* non-polar orthorhombic (Pbcn) HfO2 with La on 6.25% of the cation sites, Al on 6.25% of the cation sites and compensating vacancies on 3.12% of the O sites, stress-free, one quasi-random Hf28La2Al2O62 cell: DFT (PBEsol) (remark: not checked against measurements; the polar phase is strongly distorted) relative energy (polar Pca2_1 phase = 0) 51.9 meV per formula unit
* monoclinic HfO₂ (P2₁/c), C(O)-Sc(Hf) associate, charge +2, at a 3-fold site of O, C1 symmetry, local vibrational mode: the 2nd highest of 2, mainly a stretch of O-C: r2SCAN meta-GGA (remark: its lab check passed, but had no case like this; may lie within the host's longitudinal optical band) harmonic vibrational frequency shift on substituting ¹³C for the defect's ¹²C -19.3 cm⁻¹, harmonic isotopic shift on replacing ¹⁶O with ¹⁸O at a site 1.44 Å from the defect's C -13.0 cm⁻¹
* rutile-structured TiO₂ with Mg-for-Ti and F-for-O substitutions (1 and 2, respectively, per 8-f.u. supercell), lowest arrangement found, stress-free, space group C2/m, the ideal rutile cell's axes a ≤ b: PBEsol on r2SCAN+rVV10 geometries (remark: not checked against measurements) average a-axis dynamical effective charge of titanium 5.58 e, mean Born effective charge Z*bb of Ti 5.58 e, mean titanium Born dynamical charge along c 6.95 e, average a-axis dynamical effective charge of magnesium 2.46 e, mean Born effective charge Z*bb of Mg 2.46 e, mean magnesium Born dynamical charge along c 2.57 e
* Fe + Tc system (two neutral atoms in free space), lowest electronic state found, relative to the separate atoms: scalar-relativistic PBE0 (remark: not checked against measurements) pair potential V(r) at r = 1.2 Å 32.67 eV, pair potential V(r) at r = 1.3 Å 17.89 eV, pair potential V(r) at r = 1.4 Å 9.391 eV, pair potential V(r) at r = 1.5 Å 4.770 eV, pair potential V(r) at r = 1.6 Å 2.458 eV, pair potential V(r) at r = 1.8 Å 0.557 eV
* orthorhombic (Pca2_1) Hf₀.₅Zr₀.₅O₂(001) ferroelectric capacitor with Mo(110) electrodes at zero bias, 8 cation planes thick, ordered alloy, bcc Mo strained to fit the film, abrupt single-domain model, polarization counted from cubic fluorite, with Al in place of all the outermost cations and 1/2 O removed for each outermost cation at its top interface, polarized away from the top interface: TASK on r2SCAN+rVV10 geometries (remark: not checked against measurements) internal electric field along the film normal (positive along the polarization) -7.4 MV/cm
* amorphous InGaZnO₄ generated with a cooling rate of 270 K/ps, In atom (bonded to 5 O; 3.52 Å from the defect) at an O vacancy holding two H (charge 0; as two H on metals; the missing O was bonded to 1 In, 1 Ga and 2 Zn; nearest metals Ga at 1.8 Å, Zn at 2.0 Å, In at 2.2 Å, Zn at 2.3 Å and In at 3.6 Å): HSE06 on r2SCAN geometries (remark: such values missed their lab check, which had only other elements; a learned potential made the glass) ¹¹⁵In quadrupolar coupling constant C_Q -124 MHz
* fluorine-on-oxygen substitutional defect in amorphous indium-gallium-zinc oxide (In:Ga:Zn molar ratio of 2:1:2), at an O site originally bonded to Ga at 1.90 Å, In at 2.04 Å, In at 2.11 Å: r2SCAN meta-GGA (remark: a learned potential made the glass; not checked against measurements; one site in one model) V_O filling energy per ½F₂ (charge 0 vacant, +1 occupied, εF at the CBM, negative if energy is released) -4.46 eV, V_O filling energy per ½F₂ (charge +2 vacant, +1 occupied, εF at the CBM, negative if energy is released) -3.95 eV
* bare (0001) face of ruthenium, tetrakis(ethylmethylamido)hafnium adsorbed on a full inhibitor layer of acetylacetone (enol) (bound by Hacac → C5H7O2* + ½ H2; 2.5 per nm²), 1.57 nm² cell: transition-state theory on optB88-vdW//r2SCAN+rVV10 (remark: not checked against measurements; with estimated vibrations) activation energy for molecular desorption from the Arrhenius equation at 250 °C 1.31 eV, decadic logarithm of the molecular desorption rate constant in s⁻¹ at 150 °C 4.9, decadic logarithm of the molecular desorption rate constant in s⁻¹ at 250 °C 7.9, decadic logarithm of the molecular desorption rate constant in s⁻¹ at 350 °C 9.9
* gaseous Ga(dmae), name: (2-dimethylaminoethoxo)gallium: ωB97M-V without VV10//ωB97X-D3(BJ) permanent dipole moment 4.26 D
* amorphous multicomponent oxide with In, Ga and Zn cations in a mole ratio of 1:1:4, O atom (bonded to 1 In and 2 Zn; 3.11 Å from the defect) at interstitial H (charge -1; as a hydroxyl; nearest metals Zn at 2.2 Å, Zn at 2.3 Å, In at 2.5 Å, Zn at 2.7 Å and Zn at 2.9 Å): r2SCAN meta-GGA (remark: not checked against measurements; a learned potential made the glass; metals trap two of the electrons, and in HSE06 such forms are almost never as stable as charge +1; includes a lasting rearrangement of the glass; without the cell's charged background, about 0.2 eV higher per unit of positive charge; with the core hole its sign may differ) ΔEB(O 1s, initial state) with respect to the pristine-film O average -0.34 eV, initial-state O 1s core-level shift (CLS) from the same atom's binding energy in the pristine structure 0.30 eV
* 3C-SiC (F-43m), point defect Zr(Si), with the pure elements as reservoirs: r2SCAN with HSE06 band edges (remark: not checked against measurements) formation energy ΔEf with the Fermi level at the center of the bandgap 2.10 eV, thermodynamically stable charge state at EF = E_VBM + Eg/2 0.00 e
* Al(C2H5)2Cl adsorbed on Al-terminated θ-CuAl2(001): rev-vdW-DF2 (remark: this method missed its lab check) adsorption energy E_ads (negative = bound) -1.50 eV, formation energy taking Al(s), CH₄(g), HCl(g) and H₂(g) as the reference states 0.23 eV
* β-Si₃N₄(0001) surface with 6.0 NH₂ and 6.0 NH groups per nm², surface N atom (bonded to H and Si, and to Si of the adsorbate; accepting an H bond from N, donating an H bond to N; level with the adsorbate-free surface's top heavy atom) beside the adsorbed product of the step N-H* + Si(nPr)(OMe)3 → N-Si(nPr)(OMe)2* + MeOH, coverage 0.67 per nm²: HSE06 ΔSCF on r2SCAN+rVV10 geometries (remark: its lab check passed, but had no case like this; the product may have lower forms) N 1s BE (vs. E_vac of the adsorbate-free surface, one-point calibration to experiment) 401.39 eV, N 1s BE shift from the substrate signal 0.95 eV
* AlN(10-10) with NH₂ on every surface Al and H on every surface N, one per atom, reaction N-AlCl2* + N2H4 → N-AlCl(NHNH2)* + HCl (co-reactant's ligand exchange; following N-H* + AlCl3 → N-AlCl2* + HCl; the grafted Al is bonded to one N and two NH2 of the surface), 0.93 nm² cell: transition-state theory on ωB97M-V//r2SCAN+rVV10 (remark: r2SCAN+rVV10 missed its lab check on barriers; a higher saddle may lie on the way; the products lie above the transition state) log₁₀ of the rate of crossing the barrier from the gas, per free site, in s⁻¹, at p = 1 Torr and T = 100 °C -4.1, log₁₀ of the rate of crossing the barrier from the gas, per free site, in s⁻¹, at p = 1 Torr and T = 200 °C -3.1, log₁₀ of the rate of crossing the barrier from the gas, per free site, in s⁻¹, at p = 1 Torr and T = 300 °C -2.4, log₁₀ of the rate of crossing the barrier from the gas, per free site, in s⁻¹, at p = 1 Torr and T = 400 °C -1.9, log10 k_ads→TS (k in s⁻¹) at 100 °C -0.9, log10 k_ads→TS (k in s⁻¹) at 200 °C 1.7
* bare (111) face of copper, full inhibitor layer of trimethoxy(propyl)silane (bound by Si(nPr)(OMe)3 → SiC6H15O3* + ½ H2), 1.48 nm² cell, 2.0 molecules per nm²: optB88-vdW//r2SCAN+rVV10 (remark: r2SCAN+rVV10 missed its lab check on layers' densities and losses; the full layer is bonded otherwise than a lone molecule; the full layer is unfavourable at 200 °C and 100 Pa; this layer may not form) mean per-molecule reaction energy (ΔE) -0.12 eV, ΔE_rxn for re-adsorbing the most weakly bound molecule -0.15 eV
* Zr vacancy on Si-terminated C49 ZrSi2(021), ideal cut: RPBE (remark: not checked against measurements; its lowest form is Si vacancy plus Si on Zr's site; a lower form of the defect may exist; may not be converged with the cell's size; another, rearranged cut of this plane is lower; this ideal face wouldn't be stable in equilibrium) effective energy of formation at 300 °C with respect to the bulk stoichiometric crystal 0.63 eV
* ZrIn₃ (I4/mmm), r2SCAN structure: r2SCAN with spin–orbit coupling + Boltzmann transport with a constant mean free path (remark: not checked against measurements) orbital MR (B ⊥ I, Bλ = 100 T nm, three-axis average) 1.4 %, orbital MR (B ⊥ I, Bλ = 1000 T nm, three-axis average) 47 %, longitudinal orbital MR (three-axis average, field × mean free path = 100 T nm) 0.90 %, longitudinal orbital MR (three-axis average, field × mean free path = 1000 T nm) 26 %
* β-Ga₂O₃, point defect N(O), charge 0, spin 1/2, on the O site with 3 Ga at a mean 1.87 Å, about Cs symmetry, nucleus: Ga with 5 O at 1.95 to 2.11 Å and 1 N at 1.96 Å, 1.96 Å from the atom with the most spin: r2SCAN on HSE06 geometries CQ(⁶⁹Ga) -23.3 MHz, spin-up minus spin-down electron count in the atom's Voronoi cell -0.006 electrons
* WF₆* + BH₂* → WF₅* + BH₂F* on W(110): RPBE//rev-vdW-DF2 (remark: an adsorbed state has a lower form, perhaps behind a barrier; the path may rise further; only an estimate, as no saddle converged; further bonds break past the saddle) activation energy Ea (reference: reactants adsorbed separately) 0.52 eV
* an isolated pair of neutral V and Lu atoms, lowest electronic state found, relative to the separate atoms: scalar-relativistic r2SCAN (remark: not checked against measurements) pair potential V(r) at r = 0.3 Å 9124.9 eV, pair potential V(r) at r = 0.35 Å 6066.8 eV, pair potential V(r) at r = 0.4 Å 4123.0 eV, pair potential V(r) at r = 0.45 Å 2856.2 eV, pair potential V(r) at r = 0.5 Å 2030.0 eV, pair potential V(r) at r = 0.6 Å 1095.4 eV
* CH₃C(C)NCHC on Ni(111): rev-vdW-DF2 (remark: this method missed its lab check) formation energy referenced to gas-phase CH₄, NH₃ and H₂ 5.79 eV
* the reaction Mo(C2H5)F2* → Mo(C2H5)F* + F* on Mo(110): harmonic transition-state theory on RPBE//rev-vdW-DF2 (remark: the saddle has no imaginary mode on a rigid slab) lg(k_fwd/s⁻¹) at 200 °C 7.6, lg(k_fwd/s⁻¹) at 300 °C 8.5, lg(k_fwd/s⁻¹) at 400 °C 9.2, log10 of the backward rate constant in site⁻¹ s⁻¹ at 300 °C and unit coverages 6.2
* H-terminated Si(001)-(2×1) with one subsurface Ge atom directly below the reaction site, reaction H* + H* → H2(g) (recombinative desorption) at neighbouring atoms of two dimers in one row (Si-H and Si-H), 2.36 nm² cell: HSE06-D3(BJ)//r2SCAN+rVV10 (remark: not checked against measurements) reaction energy to the separated products 2.34 eV, ΔEr to the adsorbed product state, prior to desorption 2.26 eV, product desorption energy 0.08 eV
* ZnTe (F-43m), point defect Si(Zn): r2SCAN+rVV10 with HSE06 band edges (remark: spin-orbit coupling matters here, and is left out; a charge may not be stable) (+2/+1) defect level above the top of the valence band 0.88 eV, (+2/+1) defect level below the bottom of the conduction band 1.44 eV, (+1/0) defect level above the top of the valence band 1.06 eV, (+1/0) defect level below the bottom of the conduction band 1.26 eV
* gas-phase ion-pair formation e⁻ + GeCl3(NEtMe) → GeCl2(NEtMe)⁺ + Cl⁻ + e⁻: r2SCAN-D4//ωB97X-D3(BJ) (remark: not checked against measurements) 0 K thermochemical threshold energy 7.46 eV
* C (Fd-3m), Si(C)-Hᵢ associate, charge -1, C3v symmetry, local vibrational mode: the highest of 2, mainly a stretch of Si-H: RPBE at r2SCAN's lattice harm. freq. 2682 cm⁻¹
* amorphous multicomponent oxide with In, Ga and Zn cations in a mole ratio of 3:1:1, O atom (bonded to 3 In and 1 Ga at 1.86 to 2.50 Å), defect-free, quenched sample 1: r2SCAN with semicore states (remark: such values missed their lab check; a learned potential made the glass) ¹⁷O NMR quadrupolar coupling parameter C_Q -3.24 MHz
* gas-phase dissociation C6F5 → C6F4 (SMILES Fc1c#cc(F)c(F)c1F) + F, parent molecule: pentafluorophenyl radical: r2SCAN-D4//ωB97X-D3(BJ) (remark: not checked against measurements) bond cleavage energy at 0 K 4.14 eV
* rearranged form of bare C54-TiSi2(001), after adsorbing 15.3 Cl per nm², reaction HCl(g) → Cl(surface) + 1/2 H2(g), 1.57 nm² cell: r2SCAN+rVV10 (remark: not checked against measurements; a rebuilt layer, which a real surface needn't reach) mean energy of reaction for building up this coverage from zero -1.14 eV
* the gas-phase reaction InMe2(nBu) → InMe2 + nBu: r2SCAN-D4//PBE0-D3(BJ) (remark: not checked against measurements) bond dissociation enthalpy (BDE) at 298 K 220.4 kJ/mol
* aqueous cleavage of the Si-O bond of Si(OH)3-OSO2OH (a cluster model of SiO2 in sulfuric acid) by OH⁻, 3 further explicit waters, etchant at 1 mol/L, associative path: ωB97M-V/SMD//B3LYP-D4 (remark: this method missed its lab check; the change with temperature is unreliable) Gibbs free energy barrier at 80 °C (largest rise from the reactants or any preceding minimum) 42.7 kJ/mol, log10 of the Eyring rate constant per bond (s⁻¹) at 80 °C and 1 M etchant 6.6
* amorphous multicomponent oxide with In, Ga and Zn cations in a mole ratio of 4:2:3, O atom (bonded to 3 In and 1 Zn at 2.00 to 2.32 Å), defect-free, quenched sample 5: HSE06 on r2SCAN geometries (remark: such values missed their lab check; a learned potential made the glass) ¹⁷O NMR quadrupolar coupling parameter C_Q 3.28 MHz